According to AMSET without the carriers' screening of phonons (r2SCAN's bands fitted to HSE06's, with spin-orbit coupling), CsAg3S2 [P-3m1] (temperature: 900, bands: hse06, carriers: holes, doping: 19) has a Seebeck coefficient with 10¹⁹ holes per cm³ at 900 K by AMSET of 476 μV/K, a peak power factor with holes at 900 K by AMSET of 4.6 μW/(cm K²), a peak power factor with holes at 900 K by AMSET along the best axis of 6.4 μW/(cm K²), a ratio of the best axis's peak power factor with holes at 900 K by AMSET to the worst axis's at that doping of 6.3 and a peak figure of merit with holes at 900 K for an assumed lattice of 0.34. At the AMSET without the carriers' screening of phonons (r2SCAN's bands fitted to HSE06's, with spin-orbit coupling) level, orthorhombic Cd₂ZnAs₆ [F222] (temperature: 900, bands: hse06, carriers: holes, doping: 19) shows a Seebeck coefficient with 10¹⁹ holes per cm³ at 900 K by AMSET of 504 μV/K, a peak power factor with holes at 900 K by AMSET of 27.0 μW/(cm K²), a peak power factor with holes at 900 K by AMSET along the best axis of 33.3 μW/(cm K²), a ratio of the best axis's peak power factor with holes at 900 K by AMSET to the worst axis's at that doping of 1.6 and a peak figure of merit with holes at 900 K for an assumed lattice of 1.45. According to AMSET without the carriers' screening of phonons (r2SCAN's bands fitted to HSE06's, with spin-orbit coupling), BiGeTe3 [Cmc21] (temperature: 900, bands: hse06, carriers: holes, doping: 19) has a Seebeck coefficient with 10¹⁹ holes per cm³ at 900 K by AMSET of 96 μV/K, a peak power factor with holes at 900 K by AMSET of 8.6 μW/(cm K²), a peak power factor with holes at 900 K by AMSET along the best axis of 11.8 μW/(cm K²), a ratio of the best axis's peak power factor with holes at 900 K by AMSET to the worst axis's at that doping of 3.2 and a peak figure of merit with holes at 900 K for an assumed lattice of 0.51.